Crystal & Space group & Case & Method & Result & observed \\
\hline
chromium nitride & #139 & under uniaxial strain of -1% in the [001] direction & r2SCAN+rVV10 & largest spin moment on one atom 2.517 μB & unstrained CrN (NaCl type): ordered moment 2.4 μB (for Cr, low temperature, neutron diffraction) \\
HfZr3N4 & P4/mmm & - & PET-MAD-S 1.6 (machine-learned potential) & shear modulus (Hill average) 132.1 GPa; Young's modulus (Hill average) 328.1 GPa; elastic constant C11 377.8 GPa; elastic constant C12 183.8 GPa; elastic constant C13 74.43 GPa; elastic constant C33 484.2 GPa & - \\